[DFT (r2SCAN)] SnCu3Fr2F12 in R-3m, #166: magnetic moment = 0.1 μB per atom
[r²SCAN+rVV10] NbK2I8 in C2/m, #12: magnetic moment = 0.0 μB per atom
[DFT (r2SCAN)] CrFe2Ir in I4/mmm: magnetic moment = 0.7 μB per atom
[r²SCAN+U] KNi2(SeO4)2(OH)·H2O in Cm, #8: magnetic moment = 0.0 μB per atom